{"formula": "a-SiO2, surface OH number density = 4.1 per nm²", "case": "etch step (*O)2SiF(OH) + HF(g) + H2O(g) → (*O)SiF2(OH) + *OH + H2O(g) (HF breaking the Si-O back bond, with H2O as the proton's relay), at a site where one Si atom starts bonded to F at 1.59, O at 1.59, O at 1.61, O at 1.63 Å, 1.45 nm² cell", "xc": "rev-vdW-DF2//r2SCAN+rVV10", "remark": "r2SCAN+rVV10 missed its lab check on barriers; a better way to the gas may need less; one patch of a glass that a learned potential made; one site of one small amorphous model; the reference surface relaxed to a lower form; the surface is metastable, as it has a lower form", "overall barrier including desorption (largest rise from any state to a later one) [eV]": 0.90}
{"formula": "hydroxylated monoclinic HfO2(001), with 7.6 bridging OH per nm²", "case": "etch step *Hf + *OH + HF(g) + H2O(g) → *Hf-F + H2O(g) + H2O(g) (HF turning OH into H2O, with H2O as the proton's relay), 1.06 nm² cell", "xc": "rev-vdW-DF2//r2SCAN+rVV10", "remark": "not checked against measurements; a better way to the gas may need less; a lower path may exist; the barrier may be largely the molecule's release from another site", "overall barrier including desorption (largest rise from any state to a later one) [eV]": 1.67}
{"formula": "carbon in-diffusion at Ru(0001)", "case": "1.7 C atoms/nm², from its most stable site up to 2.15 Å deep to that 2.15 to 4.3 Å deep", "xc": "BEEF-vdW on rescaled rev-vdW-DF2 geometries", "Ea (overall, without ZPE) [eV]": 2.34}
{"formula": "Mo(110) with 3.6 F per nm² on its terrace", "case": "etch step *MoOF + *F → MoOF2(g) (the Mo is an adatom, and takes F from the terrace), 1.12 nm² cell", "xc": "RPBE//r2SCAN+rVV10", "remark": "not checked against measurements; a higher saddle may lie on the way; a lower path may exist; the open-shell product is less sure", "overall barrier including desorption (largest rise from any state to a later one) [eV]": 3.40}